First-principles data

Crystal  System  Theory  Ge-C distance at the transition state (a bond that the reaction forms) [Å]  Al-H distance at the transition state (a bond that the reaction forms) [Å]  Ge-H distance at the transition state (a bond that the reaction breaks) [Å]  Al-C distance at the transition state (a bond that the reaction breaks) [Å]  Lower bound on the transition state's imaginary frequency [cm-1]
Ge(100)-(2×1), with one H on each dimer atom  reaction Ge-H* + AlMe2(OiPr) → Ge-Me* + AlHMe(OiPr) (ligand's swap with surface hydrogen), 1.28 nm² cell  r²SCAN+rVV10  2.48  1.69  1.82  2.08  190